monoclinic Ga$_2$O$_3$, pair made of an Al substitutional on Ga and a Ca substitutional on Ga, charge +1, spin 1, on the Ga site with 6 O at a mean 2.00 Å and the Ga site with 6 O at a mean 2.00 Å, about C1 symmetry, nucleus: Ga with 6 O at 1.93 to 2.07 Å, 2.07 Å from the atom with the most spin; PBEsol on HSE06 geometries; C$_Q$(⁶⁹Ga): 10.4 MHz; Voronoi spin population of the atom: -0.004 electrons
GaN, pair made of a Mn substitutional on Ga and a Ga-site vacancy, charge +2, spin 5/2, about Cs symmetry, nucleus: Ga with 4 N at 1.93 to 1.95 Å, 6.11 Å from the atom with the most spin, mean of 2 alike; DD-PBE0 on HSE06 geometries (remark: a state with opposed spins is lower; the ground state is unsure); C$_Q$(⁶⁹Ga): 12.0 MHz; Voronoi spin population of the atom: -0.004 electrons